First-principles data

1. bare 4H-SiC(11-20), Si atom (bonded to 3 C and Cl) of intact adsorbed SiMe3Cl, coverage 0.93 per nm²: HSE06 ΔSCF on r2SCAN+rVV10 geometries (remark: its lab check passed, but had no case like this; at best metastable, as a reacted form is lower; less sure, as electrons probably drifted into a level that the hole pulls down) core-level Si 2p3/2 binding energy (from the vacuum level of the adsorbate-free surface, calibrated to one measured line) 107.23 eV, core-level Si 2p3/2 binding-energy shift (relative to the substrate's own line) 1.66 eV
2. beta-Si3N4 (10-10) (clean surface), surface Si atom (bonded to 3 N; 0.1 Å below the adsorbate-free surface's top heavy atom; one of 2 alike) beside intact adsorbed CO, θ = 0.76 nm⁻²: HSE06 ΔSCF on r2SCAN+rVV10 geometries (remark: its lab check passed, but had no case like this; a bond of the surface opens; less sure, as electrons probably drifted into a level that the hole pulls down) core-level Si 2p3/2 binding energy (from the vacuum level of the adsorbate-free surface, calibrated to one measured line) 107.94 eV, core-level Si 2p3/2 binding-energy shift (relative to the substrate's own line) 0.50 eV